Q: What does r2SCAN give for lithium digermanate [No. 37]?
A: The hole mass in the heaviest direction is 18.22 mₑ, the holes' distance to the next band at their edge is 0.15 eV, the electrons' least distance to the next band, among the states near their edge is 2.06 eV, the holes' least distance to the next band, among the states near their edge is 0.05 eV, the distance from the electrons' edge to the other spin's is 0.00 eV and the distance from the holes' edge to the other spin's is 0.00 eV.

Q: What does r²SCAN+rVV10 give for yttrium oxide iodide [No. 129]?
A: The hole mass in the heaviest direction is 2.90 mₑ, the holes' distance to the next band at their edge is 0.31 eV, the electrons' least distance to the next band, among the states near their edge is 0.00 eV, the holes' least distance to the next band, among the states near their edge is 0.00 eV, the distance from the electrons' edge to the other spin's is 0.00 eV and the distance from the holes' edge to the other spin's is 0.00 eV.

Task: estimate the r²SCAN+rVV10 result for vacancy-ordered double perovskite caesium hafnium iodide.
Answer: hole mass in the heaviest direction 1.11 mₑ, holes' distance to the next band at their edge 0.00 eV, electrons' least distance to the next band, among the states near their edge 0.00 eV, holes' least distance to the next band, among the states near their edge 0.00 eV, distance from the electrons' edge to the other spin's 0.00 eV and distance from the holes' edge to the other spin's 0.00 eV

Task: estimate the r²SCAN+rVV10 result for ordered Mg0.5Zn0.5Te [No. 122].
Answer: hole mass in the heaviest direction 0.71 mₑ, holes' distance to the next band at their edge 0.02 eV, electrons' least distance to the next band, among the states near their edge 0.28 eV and holes' least distance to the next band, among the states near their edge 0.00 eV

Q: What does r²SCAN+rVV10 give for InTeI [P3m1]?
A: The hole mass in the heaviest direction is 2.19 mₑ, the holes' distance to the next band at their edge is 0.00 eV, the electrons' least distance to the next band, among the states near their edge is 2.94 eV and the holes' least distance to the next band, among the states near their edge is 0.00 eV.

Task: estimate the r2SCAN result for β-GaSe [P63/mmc].
Answer: hole mass in the heaviest direction 1.39 mₑ, holes' distance to the next band at their edge 1.25 eV, electrons' least distance to the next band, among the states near their edge 0.17 eV, holes' least distance to the next band, among the states near their edge 1.07 eV and mean electron mass within the layers in r2SCAN 0.23 mₑ
In experiments on GaSe (P63/mmc), the hole mass is 0.8 m_e (hexagonal, in the basal plane).

Q: What does r2SCAN give for BeGeN2 [No. 115]?
A: The hole mass in the heaviest direction is 0.93 mₑ, the holes' distance to the next band at their edge is 0.11 eV, the electrons' least distance to the next band, among the states near their edge is 0.13 eV and the holes' least distance to the next band, among the states near their edge is 0.06 eV.

Q: What does a calculation of effective masses (r²SCAN on HSE06+D3's structure, without spin-orbit coupling) give for Zn3Se2Br2 [No. 26] (remark: or more)?
A: The hole mass in the heaviest direction is 50 mₑ.

Q: What does r²SCAN+rVV10 give for RbScZnPo3 [No. 63]?
A: The hole mass in the heaviest direction is 1.85 mₑ, the holes' distance to the next band at their edge is 0.22 eV, the electrons' least distance to the next band, among the states near their edge is 0.06 eV and the holes' least distance to the next band, among the states near their edge is 0.13 eV.

Q: What does r²SCAN+rVV10 give for ZnBeBr4 [No. 23]?
A: The hole mass in the heaviest direction is 3.99 mₑ, the holes' distance to the next band at their edge is 0.01 eV, the electrons' least distance to the next band, among the states near their edge is 1.25 eV, the holes' least distance to the next band, among the states near their edge is 0.00 eV, the distance from the electrons' edge to the other spin's is 0.00 eV and the distance from the holes' edge to the other spin's is 0.00 eV.

Q: What does r²SCAN+rVV10 give for ThTe2I2 [C2/m]?
A: The hole mass in the heaviest direction is 40.04 mₑ, the holes' distance to the next band at their edge is 0.42 eV, the electrons' least distance to the next band, among the states near their edge is 0.66 eV, the holes' least distance to the next band, among the states near their edge is 0.25 eV and the mean mass of the heavier carrier is 1.43 mₑ.

Q: What does r²SCAN+U give for MgAlCrO4 spinel [No. 74] (remark: or more)?
A: The hole mass in the heaviest direction is 50 mₑ.

Q: What does r2SCAN give for indium sulphide [No. 160]?
A: The hole mass in the heaviest direction is 3.74 mₑ, the holes' distance to the next band at their edge is 0.09 eV, the electrons' least distance to the next band, among the states near their edge is 1.97 eV, the holes' least distance to the next band, among the states near their edge is 0.00 eV and the mean hole mass within the layers in r2SCAN is 1.71 mₑ.

Q: What does PBE give for MgZnO2 [I41/amd] (remark: or more)?
A: The hole mass in the heaviest direction is 50 mₑ.

Task: estimate the r²SCAN+rVV10 result for B2 thallous bromide.
Answer: hole mass in the heaviest direction 0.42 mₑ, holes' distance to the next band at their edge 0.98 eV, electrons' least distance to the next band, among the states near their edge 3.81 eV, holes' least distance to the next band, among the states near their edge 0.87 eV, mean mass of the heavier carrier 0.42 mₑ and ratio of the heavier carrier's mean mass to the lighter one's 1.96
Experimentally, TlBr (Pm-3m) has a hole mass of 0.7 m_e (cubic, polaron).

Q: What does r2SCAN give for GaSn2TaO8 [P2]?
A: The hole mass in the heaviest direction is 30.98 mₑ, the holes' distance to the next band at their edge is 0.26 eV, the electrons' least distance to the next band, among the states near their edge is 0.84 eV and the holes' least distance to the next band, among the states near their edge is 0.10 eV.

Q: What does r2SCAN give for KCu2VSe4 [No. 40]?
A: The hole mass in the heaviest direction is 1.882 mₑ, the holes' distance to the next band at their edge is 0.20 eV and the complexity factor of the electrons is 1.5.

Q: What does r2SCAN give for LiOH [P4/nmm]?
A: The hole mass in the heaviest direction is 4.33 mₑ, the holes' distance to the next band at their edge is 0.00 eV, the electrons' least distance to the next band, among the states near their edge is 2.42 eV, the holes' least distance to the next band, among the states near their edge is 0.00 eV and the mean hole mass within the layers in r2SCAN is 3.20 mₑ.

Task: estimate the r²SCAN+D4 result for 1T-Sc2CCl2 [P-3m1] (remark: or more).
Answer: hole mass in the heaviest direction 50 mₑ

Task: estimate the r2SCAN result for RbLiSnO2 [No. 12].
Answer: hole mass in the heaviest direction 4.14 mₑ, holes' distance to the next band at their edge 0.41 eV, electrons' least distance to the next band, among the states near their edge 0.94 eV, holes' least distance to the next band, among the states near their edge 0.09 eV, electron mass in the lightest direction within the layers in r2SCAN 0.67 mₑ and ratio of the heaviest to the lightest electron mass within the layers in r2SCAN 1.1

Q: What does r²SCAN+rVV10 give for NaHoS2 [R-3m]?
A: The hole mass in the heaviest direction is 2.35 mₑ, the density-of-states mass of the holes is 1.89 mₑ, the holes' distance to the next band at their edge is 0.00 eV and the holes' least distance to the next band, among the states near their edge is 0.00 eV.

Q: What does r²SCAN+D4 give for Li4(OH)2Se [No. 12] (remark: or more)?
A: The hole mass in the heaviest direction is 50 mₑ.

Q: What does r2SCAN give for cesium tin triiodide [No. 47]?
A: The hole mass in the heaviest direction is 1.331 mₑ and the holes' distance to the next band at their edge is 1.45 eV.

Q: What does r²SCAN+rVV10 give for CdZnSi2Sb4 [No. 82]?
A: The hole mass in the heaviest direction is 0.33 mₑ, the holes' distance to the next band at their edge is 0.08 eV, the electrons' least distance to the next band, among the states near their edge is 0.33 eV, the holes' least distance to the next band, among the states near their edge is 0.02 eV, the distance from the electrons' edge to the other spin's is 0.00 eV and the distance from the holes' edge to the other spin's is 0.00 eV.

Task: estimate the r²SCAN+rVV10 result for InSiTe3 [R-3].
Answer: hole mass in the heaviest direction 2.20 mₑ, holes' distance to the next band at their edge 0.39 eV, electrons' least distance to the next band, among the states near their edge 0.29 eV, holes' least distance to the next band, among the states near their edge 0.00 eV and complexity factor of the electrons 6.3

Q: What does r²SCAN+rVV10 give for IrSeBr [No. 216]?
A: The hole mass in the heaviest direction is 1.489 mₑ, the holes' distance to the next band at their edge is 0.00 eV and the limited density-of-states mass of the electrons is 0.91 mₑ.

Task: estimate the r²SCAN+rVV10 result for GaTeBr [No. 58].
Answer: hole mass in the heaviest direction 3.24 mₑ, holes' distance to the next band at their edge 0.12 eV, electrons' least distance to the next band, among the states near their edge 0.00 eV, holes' least distance to the next band, among the states near their edge 0.00 eV and mean electron mass within the layers 0.33 mₑ

Q: What does a calculation of effective masses (r²SCAN on HSE06's structure, without spin-orbit coupling) give for lead zirconate titanate 50/50 [No. 99]?
A: The hole mass in the heaviest direction is 1.20 mₑ, the holes' distance to the next band at their edge is 0.00 eV, the electrons' least distance to the next band, among the states near their edge is 0.09 eV and the holes' least distance to the next band, among the states near their edge is 0.00 eV.

Task: estimate the r²SCAN+rVV10 result for AsTeCl [C2/m].
Answer: hole mass in the heaviest direction 2.72 mₑ, holes' distance to the next band at their edge 1.33 eV, electrons' least distance to the next band, among the states near their edge 1.34 eV, holes' least distance to the next band, among the states near their edge 1.05 eV, mean mass of the heavier carrier 0.52 mₑ and contrast between the electrons' and the holes' directions 13.4

Task: estimate the r2SCAN result for Zn4P2Se [No. 119].
Answer: hole mass in the heaviest direction 0.60 mₑ, holes' distance to the next band at their edge 0.00 eV, electrons' least distance to the next band, among the states near their edge 1.13 eV, holes' least distance to the next band, among the states near their edge 0.00 eV and mean mass of the heavier carrier 0.36 mₑ

Task: estimate the r2SCAN result for CdSnI4 [No. 51].
Answer: hole mass in the heaviest direction 1.05 mₑ, holes' distance to the next band at their edge 0.50 eV, electrons' least distance to the next band, among the states near their edge 0.32 eV, holes' least distance to the next band, among the states near their edge 0.39 eV and mean electron mass within the layers in r2SCAN 0.18 mₑ

Q: What does r²SCAN+rVV10 give for TaSe2Cl2 [No. 12]?
A: The hole mass in the heaviest direction is 6.35 mₑ, the holes' distance to the next band at their edge is 1.33 eV, the electrons' least distance to the next band, among the states near their edge is 1.43 eV, the holes' least distance to the next band, among the states near their edge is 1.13 eV, the electron mass in the lightest direction within the layers is 0.30 mₑ and the ratio of the heaviest to the lightest electron mass within the layers is 43.7.